At the rev-vdW-DF2 level, the band of the Hf-O stretch of OH bonded to Hf (mixed with the motion of the slab's own bonds; the lower in wavenumber of 2 such; one mode per cell) at the reacting site after the step O-H* + O-Hf(OH)3* → (O)2Hf(OH)2* + H2O (earlier: HfCl4 binds at O-H and loses Cl as HCl, then H2O replaces the grafted group's Cl with OH, releasing HCl (three times)) on amorphous SiO2 with a surface OH density of 4.1 nm⁻² (1.5 nm² cell) (remark: such values missed their lab check in r2SCAN+rVV10; one small patch, and a learned potential made the glass; the product may have lower forms; less sure, as it couples to atoms that were held) shows a harmonic normal-mode frequency of 595 cm-1.